Computed values

1. O₂ on 1 ML H-capped Ge(111) (one H atop each top Ge), coverage 0.80 per nm², intact: r2SCAN+rVV10 (remark: at best metastable, as a reacted form is lower in r2SCAN+rVV10) closest-contact distance between adsorbate O and surface H atoms not bonded to each other 2.95 Å, largest Δd(O-O) on adsorption 0.001 Å